Bi$_3$SbTe$_6$ (P2$_1$/m, #11) by r2SCAN → calculated Kane parameter E$_p$ for the transition across the lowest direct bandgap 1.36 eV
Nb$_3$ZrO$_6$ (R$\bar{3}$, #148), gap: HSE06, wavelength: 589, thickness: 500 by r2SCAN → calculated Kane parameter E$_p$ for the transition across the lowest direct bandgap 0.08 eV
MgNi4O8 (R-3m), gap: HSE06, wavelength: 589, thickness: 500 by r2SCAN+U → calculated Kane parameter E$_p$ for the transition across the lowest direct bandgap 0.00 eV
Zn$_3$SeS$_2$ (Cc, #9) by r2SCAN+rVV10 → calculated Kane parameter E$_p$ for the transition across the lowest direct bandgap 11.66 eV
β-FeMoO4 (C2/m) by r2SCAN+U → calculated Kane parameter E$_p$ for the transition across the lowest direct bandgap 0.01 eV, calculated blueshift of the optical absorption onset from the electronic band gap 0.29 eV, 589 nm birefringence 0.167, real refractive index (589 nm) 2.48
V$_3$K$_3$O$_8$ (P$\bar{3}$m1, #164), gap: HSE06, wavelength: 589, thickness: 500 by r2SCAN+U → calculated Kane parameter E$_p$ for the transition across the lowest direct bandgap 0.00 eV
Ba2Cu7(AsO4)6 (P-1) by r2SCAN+U → calculated Kane parameter E$_p$ for the transition across the lowest direct bandgap 0.00 eV, calculated blueshift of the optical absorption onset from the electronic band gap 0.17 eV, 589 nm birefringence 0.233, real refractive index (589 nm) 2.18
CdGeO$_3$ (C2/c, #15) by r2SCAN → calculated Kane parameter E$_p$ for the transition across the lowest direct bandgap 0.00 eV